DFT results

Q: What does WC give for Hg2TiO4 (I4/mmm) (remark: doubtful: it includes the strain energy of another functional's geometry)?
A: The ΔE<sub>f</sub> is -1.52 eV per atom.

Task: estimate the TPSS result for TiHfCSi (R3m) (remark: doubtful: it includes the strain energy of another functional's geometry).
Answer: ΔE<sub>f</sub> -0.78 eV per atom

Q: What does DFT (PBEsol) give for Bi<sub>2</sub>RuFeO<sub>6</sub> (R3) (remark: not the ground state)?
A: The ΔE<sub>f</sub> is -1.11 eV per atom.

Task: estimate the PBEsol+D3 result for In<sub>3</sub>P<sub>2</sub>As (Cm) (Cm-type order, 50% pairs of dissimilar atoms).
Answer: ΔE<sub>f</sub> -0.20 eV per atom